At the GGA-PBEsol level, CoW₄Nb₅ (P4/mmm) (remark: not the ground state; doubtful) shows an average DOS within approximately ±0.2 eV of the Fermi level of 0.790 states/eV per atom, a Hill shear modulus of 75.84 GPa, a polycrystalline Young's modulus (Hill) of 206.0 GPa, an elastic modulus C11 of 389.8 GPa, an elastic modulus C12 of 175.9 GPa and an elastic modulus C13 of 167.6 GPa.
According to SCAN, GaNi₃ (I4/mmm) has an average DOS within approximately ±0.2 eV of the Fermi level of 1.311 states/eV per atom and a mean Fermi velocity ⟨v_F⟩ of 1.822 10⁵ m/s.
At the r²SCAN level, MoNbHfS₆ (R3) (remark: not the ground state) shows an average DOS within approximately ±0.2 eV of the Fermi level of 0.244 states/eV per atom, a spin polarization near E_F of 23.00 % and a maximum spin magnetic moment on a single atom of 1.970 Bohr magnetons.
At the TPSS level, VNbTi₂Si₄ (Pmmm) (-4.5% biaxial strain in the (010) plane, other dimensions held) shows an average DOS within approximately ±0.2 eV of the Fermi level of 0.460 states/eV per atom.
According to GGA-PBEsol, GaPbAg₂La₄ (R3̄m) (+3.6% uniaxial strain along [11-20]) has an average DOS within approximately ±0.2 eV of the Fermi level of 0.950 states/eV per atom, a strain energy of 3.624 meV per atom and a uniaxial normal stress (compression negative) of 1.213 GPa.
According to OFR2, AlGaCo₄Ti₂ (P4/mmm) has an average DOS within approximately ±0.2 eV of the Fermi level of 0.353 states/eV per atom, a spin polarization near E_F of 92.96 % and a maximum spin magnetic moment on a single atom of 0.689 Bohr magnetons.
According to HSE, Co₂NbTaSi₄ (P4̄m2) has an average DOS within approximately ±0.2 eV of the Fermi level of 0.470 states/eV per atom.
According to HSE, TiTe3 (P4/mmm) (-2% biaxial strain in the (110) plane) has an average DOS within approximately ±0.2 eV of the Fermi level of 0.277 states/eV per atom, a spin polarization near E_F of 14.86 % and a maximum spin magnetic moment on a single atom of 1.631 Bohr magnetons.
According to r²SCAN, Hf2Al2NbN5 (R-3m) has an average DOS within approximately ±0.2 eV of the Fermi level of 0.171 states/eV per atom.
At the SCAN+rVV10 level, Pb2SeS (P-4m2) (on the lattice of Hg2SeS) shows an average DOS within approximately ±0.2 eV of the Fermi level of 0.236 states/eV per atom and a mean Fermi velocity ⟨v_F⟩ of 4.657 10⁵ m/s.
At the GGA-PBEsol level, AlCuCo (P3m1) shows an average DOS within approximately ±0.2 eV of the Fermi level of 0.682 states/eV per atom, a spin polarization near E_F of -39.92 %, a Hill shear modulus of 63.63 GPa, a polycrystalline Young's modulus (Hill) of 166.4 GPa, an elastic modulus C11 of 229.8 GPa and an elastic modulus C12 of 114.4 GPa.
At the HSE level, Sc₅SiSeS₃ (Cm) (-3.6% biaxial strain in the (010) plane, other dimensions held) shows an average DOS within approximately ±0.2 eV of the Fermi level of 0.316 states/eV per atom, a strain energy of 42.77 meV per atom and an average in-plane stress (σ_xx + σ_yy)/2 (tensile > 0) of -11.38 GPa.